DFT results

[DFT-HSE06] MgBa2S3 [No. 164], lattice parameters set to Sr2MgS3 values: theoretical band gap = 2.55 eV
[DFT-r2SCAN] LaLi2AgP2 [No. 164] (remark: doubtful): hole mass (harmonic mean over directions) = 0.440 m_e
[optB88-vdW] AuGeAs2 [No. 12], (010) in-plane biaxial strain of -0.75%: volume = 20.7 Å³ per atom
[DFT-HSE06] Pd2BaP4 [No. 139] (remark: without LO-TO splitting): top optical phonon = 497 cm⁻¹
[r²SCAN+D3(BJ)] ordered Ge0.5Sn0.5S1.5Te0.5 [No. 156], (0001) in-plane biaxial strain of -0.5%: density of states within about 0.2 eV of the Fermi level = 0.278 states/eV per atom, energy relative to the unstrained cell = 0.507 meV/atom, mean in-plane stress, positive in tension = -0.717 GPa
[DFT-r2SCAN] TiO3 [No. 166] (remark: doubtful): net moment = 0.50 μB per atom
[DFT-PBEsol] ordered In0.25Ga0.25Al0.5N [No. 166], -3% uniaxial strain parallel to [0001] (remark: without LO-TO splitting): top optical phonon = 734 cm⁻¹
[MACE-MPA-0+D3(BJ) (machine-learned potential)] TaLa2NaS6 [No. 14]: volume = 22.2 Å³ per atom
[PET-OMat-S (machine-learned potential)] Cs2HfBr5I [I4mm], -2% uniaxial strain along [110]: volume = 40.9 Å³ per atom
[r²SCAN+rVV10] ordered Cd0.6Zn0.4Se0.2Te0.8 [No. 119]: mean electron mass = 0.10 electron masses
[PBE0] GaBP2 [No. 115], (110) in-plane biaxial strain of +1.2%: theoretical smallest direct gap = 2.112 eV
[SG4] magnesium tin nitride (MgSnN2) [No. 141]: energy of formation = -0.36 eV per atom